DFT results

Pt2AlSi2 (No. 12); SOGGA11; enthalpy of formation: -0.61 eV atom⁻¹
RbNaCu2Se2 (P-3m1); PET-OMat-S (machine-learned potential); enthalpy of formation: -0.63 eV atom⁻¹
LaH2Br (No. 166); r2SCAN+rVV10; enthalpy of formation: -1.36 eV atom⁻¹
VCu2LiSe2S2 (No. 3); r²SCAN; enthalpy of formation: -0.84 eV atom⁻¹
Au3Ta (No. 194); r²SCAN; enthalpy of formation: 0.08 eV atom⁻¹
VMoAs2 (P-3m1); PBEsol; enthalpy of formation: -0.41 eV atom⁻¹
Mg3CdO4 (Cmmm); r2SCAN+rVV10; enthalpy of formation: -2.56 eV atom⁻¹
HgPtW (No. 129); MACE-MPA-0 (machine-learned potential); enthalpy of formation: -0.03 eV atom⁻¹
BiNaTe2 (No. 160); PET-MAD-S 1.6 (machine-learned potential); enthalpy of formation: -0.64 eV atom⁻¹
SnCaPb2Te4 (No. 10); PET-OMat-S (machine-learned potential); enthalpy of formation: -0.68 eV atom⁻¹
CdCa3O4 (No. 47); RPA@r2SCAN; enthalpy of formation: -2.75 eV atom⁻¹
Ga2AlAu3Se6 (No. 12); PBEsol; enthalpy of formation: -0.32 eV atom⁻¹
Sn2O (No. 164); r²SCAN; enthalpy of formation: -0.39 eV atom⁻¹
MgLi4N2 (No. 166); HSE06 (remark: doubtful: it includes the strain energy of another functional's geometry); enthalpy of formation: -0.35 eV atom⁻¹
PtTiTe4 (No. 164); r2SCAN+D3(BJ); enthalpy of formation: -0.61 eV atom⁻¹
AuAg2Pt3Ca3Sr3 (No. 5); r²SCAN; enthalpy of formation: -0.70 eV atom⁻¹